{"formula": "Pd4Ag3Cu", "sg": "C2/m", "xc": "DFT-HSE06", "density of electronic states g(E) within roughly 0.4 eV on either side of the Fermi level [states/eV per atom]": 0.309}
{"formula": "1:2 ordered perovskite Ba3CoTa2O9", "case": "neutral cobalt-on-tantalum antisite (CoTa), cell size N_atoms = 30", "xc": "DFT-PBEsol", "density of electronic states g(E) within roughly 0.4 eV on either side of the Fermi level [states/eV per atom]": 0.328, "spin polarization near the Fermi level [%]": -86.64, "total spin moment per cell [μB]": 8, "largest single-site spin moment (m_max) [μB]": 2.750}
{"formula": "Ca2Mg3Zn", "sg": "R-3m", "case": "neutral Mg vacancy, 24-atom cell", "xc": "DFT-PBEsol", "density of electronic states g(E) within roughly 0.4 eV on either side of the Fermi level [states/eV per atom]": 0.671}
{"formula": "Mo2V2S7Se", "sg": "P3m1", "xc": "HSE06+D3(BJ)", "density of electronic states g(E) within roughly 0.4 eV on either side of the Fermi level [states/eV per atom]": 0.065, "spin polarization near the Fermi level [%]": -50.21, "largest single-site spin moment (m_max) [μB]": 1.029}
{"formula": "MnGa4", "sg": "Im-3m", "case": "Ag substituting for Ga, 1 in 32", "xc": "DFT (LDA)", "density of electronic states g(E) within roughly 0.4 eV on either side of the Fermi level [states/eV per atom]": 0.425, "total spin moment per cell [μB]": 0.000, "largest single-site spin moment (m_max) [μB]": 0.691}
{"formula": "LaPd6Si4", "sg": "P-6m2", "case": "tin-on-silicon substitution (SnSi) (9-fold site), on 1 of 12 sublattice sites", "xc": "TM", "density of electronic states g(E) within roughly 0.4 eV on either side of the Fermi level [states/eV per atom]": 0.459}
{"formula": "Co2B", "sg": "I4/mcm", "case": "phosphorus-on-boron substitution (PB), dopant: P, 12.5%", "xc": "DFT-PBEsol", "density of electronic states g(E) within roughly 0.4 eV on either side of the Fermi level [states/eV per atom]": 1.064, "spin polarization near the Fermi level [%]": -45.26, "total spin moment per cell [μB]": 13.5, "largest single-site spin moment (m_max) [μB]": 0.975}
{"formula": "CuI3", "sg": "P-1", "xc": "HSE03", "density of electronic states g(E) within roughly 0.4 eV on either side of the Fermi level [states/eV per atom]": 0.455}